## hafnium germanate (HfGeO<sub>4</sub>) [P-4m2]
SevenNet-l3i5+D3(BJ) (machine-learned potential) results
lowest zone-center optical phonon frequency (negative if imaginary): -104.1 1/cm

## zincblende boron phosphide, biaxially strained by -3% in the (001) plane
MACE-MPA-0 (machine-learned potential) results
energy relative to the unstrained structure: 13.99 meV/atom
mean in-plane stress σ<sub>∥</sub> (positive = tensile): -6.692 GPa

## Sc2 Se1 Te2, two-dimensional structure, uniaxial strain ε<sub>yy</sub> = -1.2%, y in-plane and ⊥ shortest lattice vector
HSE06 results
calculated energy gap: 1.21 eV

## Al1 Cu3 Ni1 [R3m], with the lattice vectors of AgCu<sub>3</sub>Al
PBE results
(ρλ)_avg over directions: 9.354 10⁻¹⁶ Ω m²
in-plane ρλ product: 8.449 10⁻¹⁶ Ω m²
product of resistivity and electron mean free path along the c direction: 11.90 10⁻¹⁶ Ω m²

## Hg1 O3 Si1 [C2/m]
PBEsol results
harmonic mean of the directional hole effective masses: 1.361 m₀

## Heusler LuCu2In [Fm-3m]
PBE+D3(BJ) results
heat of formation: -0.32 eV/atom

## MnFeNi [I4mm], +1.5% biaxial strain in the (001) plane
PBEsol results
remark: doubtful: the cells may be in different spin or electronic states, so their differences needn't come from the stated change
magnetic moment: 0.21 μ_B/atom

## Pb6 S1 Se4 Te1 [P-6m2]
LDA results
remark: doubtful: it includes the strain energy of another functional's geometry
heat of formation: -0.33 eV/atom

## ordered W<sub>0.25</sub>Mo<sub>0.75</sub>O<sub>3</sub> [Pm], uniaxial [100] strain of -1.5%
vdW-DF-cx results
conduction-band effective mass: 0.76 m₀

## Mo2 Nb1 Si4 Zr1 [Pmmm]
LDA results
remark: doubtful: it includes the strain energy of another functional's geometry
heat of formation: -0.28 eV/atom

## ordered Al<sub>0.8</sub>In<sub>0.2</sub>N [Immm]
PET-OMat-S (machine-learned potential) results
remark: without LO-TO splitting
top zone-centre optical mode: 746 1/cm

## Mg3CdZn2O6 [Cm], +2% biaxial strain in the (001) plane
PBEsol results
remark: doubtful
harmonic mean of the directional hole effective masses: 0.981 m₀

## Pd4Au3Ag2Sn3 [P-3m1], +2.4% biaxial strain in the (11-20) plane
PET-OMat-S (machine-learned potential) results
mean atomic volume: 18.5 A^3/atom

## ZrSnS4 [P2/m]
PBE+D3(BJ) results
heat of formation: -1.05 eV/atom

## Ge2Si [Fm-3m]
PBE results
lowest zone-center optical phonon frequency (negative if imaginary): 127.1 1/cm

## O6 Rh2 V1 [P4<sub>2</sub>/mnm]
PBE+U results
largest atomic spin magnetic moment: 1.100 μ_B